Computed values

## Y2IrGe (100) surface in P21/m, monoclinic, 10.7 Å film
optB88-vdW results
calculated bandgap: 0.00 eV